* niobium disilicide (NbSi$_{2}$) (#180), freestanding (0001) thin film (t = 0.44 nm), 2-atomic-layer film with current flowing along [10-10] at 300 K: r2SCAN meta-GGA (remark: not checked against measurements) ratio to the bulk's conductivity (at the same constant relaxation time) 2.69
* TiSi (Pnma), free-standing 0.82 nm diameter [001] nanowire, 18 atoms per repeat, as Ti9Si9, 300 K, current along the wire: RPBE on rescaled r²SCAN geometries (remark: not checked against measurements; very sensitive to the Fermi level) ratio to the bulk's conductivity (at the same constant relaxation time) 0.681